Ag1 In4 Rh5 (101) (P4/mmm), d_slab = 9.4 Å by PET-MAD-S 1.6 (machine-learned potential) => surface energy per unit area 1.92 J/m²
Al2 Cu4 Ni1 (11-20) (R3m), d_slab = 4.0 Å by DFT (LDA) => DOS near EF (about ±0.2 eV) 0.702 states/eV per atom
Ba3 Bi2 Li1 Na2 Sb1 (Amm2) by DFT-HSE06 => me* 0.17 m0
Cr1 Rh3 (11-20) (P-6m2), d_slab = 8.0 Å by DFT-HSE06 (remark: doubtful: it includes the strain energy of another functional's geometry) => surface energy per unit area 2.64 J/m²
Al1 In1 P1 Sb1 (R3m) by HSEsol+SOC => calculated energy gap 0.00 eV
Al5 Ga2 N7 (001) (C2/m), d_slab = 12.8 Å by PET-MAD-S 1.6+D3(BJ) (machine-learned potential) => surface energy per unit area 2.15 J/m²
NiSe2 (nickel diselenide) (P-3m1), isolated sheet, 5 ML by TASK => DOS near EF (about ±0.2 eV) 0.402 states/eV per atom
C4 Mo2 Si1 Zr1 (11-20) (P3m1), d_slab = 8.5 Å by HISS+SOC => DOS near EF (about ±0.2 eV) 0.193 states/eV per atom
Ag2 As1 S3 (010) (Imm2), d_slab = 11.4 Å by DFT-r2SCAN => average nearest-neighbor distance 2.335 angstrom, separation of the film's two opposite outermost atomic planes 9.397 angstrom, shortest interatomic distance 2.190 angstrom
C2 Hf2 N1 Zr1 (Cm) by MS-B86bl => DOS near EF (about ±0.4 eV) 0.166 states/eV per atom
Au2 Ga2 Sb1 (0001) (P6_3/mmc), d_slab = 12.8 Å by DFT-HSE06 => DOS near EF (about ±0.2 eV) 0.273 states/eV per atom
Ti2Ni (I4/mmm), (001) surface, 14.4 Å film by DFT-PBEsol => DOS near EF (about ±0.2 eV) 1.130 states/eV per atom, spin polarization near EF 25.35 %, maximum atom-resolved spin moment 0.915 μ_B